hydroxylated bixbyite Y2O3(111) (3.1 bridging OH per nm²) with adsorbed TaCl5, molecular adsorption, coverage 0.52 nm⁻² by r²SCAN+rVV10 (remark: at best metastable, as a reacted form is lower in r2SCAN+rVV10; a bond of the surface opens) -> shortest Cl-Y bond length between adsorbate and surface 2.92 Å, shortest Ta-O bond length between adsorbate and surface 1.83 Å, largest Δd(Ta-Cl) on adsorption 0.159 Å